Simulation summary

We ran HSE06 ΔSCF on r2SCAN+rVV10 geometries on a Mo atom (bonded to 6 F, and to O of the surface) of intact adsorbed MoF6 on bare anatase TiO2(101) (coverage 0.86 per nm²) (remark: its lab check passed, but had no case like this; its calibration, in a metal, may not carry over; at best metastable, as a reacted form is lower; less sure, as electrons probably drifted into a level that the hole pulls down; functionals disagree widely; less sure for a transition metal in a compound) and found that its core-level Mo 3d5/2 binding energy (from the vacuum level of the adsorbate-free surface, calibrated to one measured line) is 241.61 eV. When a Mo atom (in C12H31MoN4, which has no bond to the surface; bonded to 4 N) of reacted Mo(NtBu)2(NMe2)2 (turned into C12H31MoN4 (with H from the slab, with no bond to the surface)) on Ru(0001)-(1×1)-H with H in all fcc hollows (coverage 0.63 per nm²) is calculated with RPBE ΔSCF on r2SCAN+rVV10 geometries (remark: its lab check passed, but had no case like this; its calibration, in a metal, may not carry over; other products may be lower; a charge-transfer final state, so the main line may lie higher; less sure for a transition metal in a compound), the core-level Mo 3d5/2 binding energy (from the Fermi level, calibrated to one measured line) is 230.19 eV. When a Mo atom (bonded to 6 C, and to Ga of the surface) of intact adsorbed Mo(CO)6 on pristine (010) facet of β-phase Ga2O3 (coverage 0.73 per nm²) is calculated with r2SCAN ΔSCF on r2SCAN+rVV10 geometries (remark: its lab check passed, but had no case like this; the surface is metastable, as it has a lower form; its calibration, in a metal, may not carry over; less sure for a transition metal in a compound), the core-level Mo 3d5/2 binding energy (from the vacuum level of the adsorbate-free surface, calibrated to one measured line) is 234.93 eV. We ran RPBE ΔSCF on r2SCAN+rVV10 geometries on a surface Mo atom (bonded to 10 Mo, and to N and Si of the adsorbate; 0.2 Å above the adsorbate-free surface's top heavy atom; one of 2 alike) beside reacted SiH2(NHtBu)2 (split into C8H21N2Si (on Mo) and H (on Mo)) on bare Mo(110) (coverage 0.65 per nm²) (remark: its lab check passed, but had no case like this; other products may be lower) and found that its core-level Mo 3d5/2 binding energy (from the Fermi level, calibrated to one measured line) is 227.82 eV and its core-level Mo 3d5/2 binding-energy shift (relative to the substrate's own line) is -0.08 eV. When a Mo atom (bonded to 2 O and 2 Cl, and to 2 C of the surface) of intact adsorbed MoO2Cl2 on bare (100) face of diamond, reconstructed 2×1 with symmetric dimers (coverage 0.99 per nm²) is calculated with PBEsol ΔSCF on r2SCAN+rVV10 geometries (remark: its lab check passed, but had no case like this; partly dissociated, with a bond stretched by over 18%; its calibration, in a metal, may not carry over; less sure, as electrons probably drifted into a level that the hole pulls down; less sure for a transition metal in a compound), the core-level Mo 3d5/2 binding energy (from the vacuum level of the adsorbate-free surface, calibrated to one measured line) is 236.02 eV. We ran PBEsol ΔSCF on r2SCAN+rVV10 geometries on a Mo atom (in Cl3Mo; bonded to 3 Cl, and to 2 O of the surface) of the adsorbed product of the step O-H* + O-MoCl4* → (O)2MoCl3* + HCl (earlier: MoCl5 binds at O-H and loses Cl as HCl) on a-SiO2 (4.1 OH/nm²) (coverage 0.69 per nm²) (remark: its lab check passed, but had no case like this; one small patch, and a learned potential made the glass; the surface is metastable, as it has a lower form; its calibration, in a metal, may not carry over; the product may have lower forms; less sure, as electrons probably drifted into a level that the hole pulls down; about the mean of a spin-split line; functionals disagree widely; less sure for a transition metal in a compound) and found that its core-level Mo 3d5/2 binding energy (from the vacuum level of the adsorbate-free surface, calibrated to one measured line) is 238.13 eV. We ran RPBE ΔSCF on r2SCAN+rVV10 geometries on a Mo atom (in Cl2MoO; bonded to O and 2 Cl, and to 3 Si and 2 Co of the surface) of reacted MoOCl4 (split into Cl2MoO (on Co and Si), Cl (on Si) and Cl (on Co and Si)) on adsorbate-free CoSi2(111) cut to expose an intact Si-Co-Si sandwich layer (coverage 0.91 per nm²) (remark: its lab check passed, but had no case like this; its calibration, in a metal, may not carry over; other products may be lower; less sure for a transition metal in a compound) and found that its core-level Mo 3d5/2 binding energy (from the Fermi level, calibrated to one measured line) is 228.35 eV. We ran r2SCAN ΔSCF on r2SCAN+rVV10 geometries on a Mo atom (in a molecule with no bond to the surface; bonded to 4 N) of intact adsorbed Mo(NtBu)2(NMe2)2 on hydroxylated α-Al2O3 (0001) facet with bridge-bonded OH at a surface concentration of 15.3/nm² (coverage 0.73 per nm²) (remark: its lab check passed, but had no case like this; its calibration, in a metal, may not carry over; less sure for a transition metal in a compound) and found that its core-level Mo 3d5/2 binding energy (from the vacuum level of the adsorbate-free surface, calibrated to one measured line) is 234.58 eV. When a Mo atom (bonded to 2 O and 2 Cl, and to As of the surface) of intact adsorbed MoO2Cl2 on clean In0.5Ga0.5As(110) (coverage 0.69 per nm²) is calculated with PBEsol ΔSCF on r2SCAN+rVV10 geometries (remark: its lab check passed, but had no case like this; the alloy is an ordered stand-in; its calibration, in a metal, may not carry over; less sure, as electrons probably drifted into a level that the hole pulls down; functionals disagree widely; less sure for a transition metal in a compound), the core-level Mo 3d5/2 binding energy (from the vacuum level of the adsorbate-free surface, calibrated to one measured line) is 235.53 eV. When a Mo atom (bonded to 6 C) of intact adsorbed Mo(CO)6 on hydroxylated m-HfO2(-111) surface with terminal OH, bridging OH and H2O coverages of 2.3, 2.3 and 2.3 nm⁻² (coverage 0.76 per nm²) is calculated with r2SCAN ΔSCF on r2SCAN+rVV10 geometries (remark: its lab check passed, but had no case like this; its calibration, in a metal, may not carry over; less sure for a transition metal in a compound), the core-level Mo 3d5/2 binding energy (from the vacuum level of the adsorbate-free surface, calibrated to one measured line) is 234.39 eV. We ran HSE06 ΔSCF on r2SCAN+rVV10 geometries on a Mo atom (in a molecule with no bond to the surface; bonded to 4 N) of intact adsorbed Mo(NtBu)2(NMe2)2 on (0001) face of beta-Si3N4 bearing 6.0 NH2 and 6.0 NH species per square nanometre (coverage 0.67 per nm²) (remark: its lab check passed, but had no case like this; its calibration, in a metal, may not carry over; less sure for a transition metal in a compound) and found that its core-level Mo 3d5/2 binding energy (from the vacuum level of the adsorbate-free surface, calibrated to one measured line) is 235.25 eV. We ran HSE06 ΔSCF on r2SCAN+rVV10 geometries on a Mo atom (bonded to 2 O and 2 Cl, and to O and F of the surface) of intact adsorbed MoO2Cl2 on fluorinated w-ZnO(10-10), 11.9 F nm⁻² (coverage 0.75 per nm²) (remark: its lab check passed, but had no case like this; the surface is metastable, as it has a lower form; partly dissociated, with a bond stretched by over 18%; its calibration, in a metal, may not carry over; at best metastable, as a reacted form is lower; a bond of the surface opens; less sure, as electrons probably drifted into a level that the hole pulls down; functionals disagree widely; less sure for a transition metal in a compound) and found that its core-level Mo 3d5/2 binding energy (from the vacuum level of the adsorbate-free surface, calibrated to one measured line) is 240.21 eV.